{"compound": "CaMg4Sn2", "space_group": "R-3m", "method": "r2SCAN meta-GGA", "shear modulus [GPa]": 23, "Young's modulus [GPa]": 59}
{"compound": "SnS₂", "space_group": "Fd3̄m, No. 227", "system": "vanadium substituting for Sn", "method": "r2SCAN, against HSE06's band edges", "defect's donor level, below the conduction-band bottom [eV]": 1.29, "defect's acceptor level, above the valence-band top [eV]": 1.15, "defect's deepest level, from the nearer band edge [eV]": 0.92}
{"compound": "FeAl(001) surface", "space_group": "P4/mmm, No. 123", "method": "r2SCAN meta-GGA", "surface energy [J/m2]": 2.5}
{"compound": "Zn₁₆AsO₁₅", "space_group": "Cm, No. 8", "method": "B3LYP", "density [g/cm³]": 5.51, "energy above competing phases [meV/atom]": 82}
{"compound": "Pb2UO5", "space_group": "P21/c", "method": "HSE06 hybrid DFT", "calculated least direct gap [eV]": 3.01, "calculated band gap with spin-orbit coupling [eV]": 2.79}
{"compound": "CuAsSe", "space_group": "Pnma, No. 62", "system": "neutral missing Se atom, Se-rich", "method": "r2SCAN meta-GGA", "formation energy [eV]": 2.0}
{"compound": "Sc₅As₄S", "space_group": "Immm, No. 71", "method": "r2SCAN meta-GGA", "formation energy [eV/atom]": -1.7}
{"compound": "Mg2GeO4", "space_group": "Imma", "system": "(010) surface", "method": "r2SCAN+rVV10", "semilocal ionisation energy [eV]": 6.54, "semilocal electron affinity [eV]": 2.75}